amorphous phase of As$_{2}$Se$_{3}$, reaction As-As + H2 → As-H + H-As of one molecule with one As-As bond, at one 2.54 Å bond picked for a low product, with the attacked As bonded to 2 Se and 1 As, and the leaving As to 2 Se and 1 As at angles of 84° and 114° to the bond, in the product; r²SCAN+rVV10 (remark: a learned potential made the glass); attacked arsenic to leaving arsenic distance 3.38 Å; As···H separation of the attacked centre and the guest molecule's attacking atom 1.53 Å; interatomic distance between the reacting molecule's attacking H and the migrating H 4.74 Å; separation between the departing arsenic and the hydrogen being transferred 1.53 Å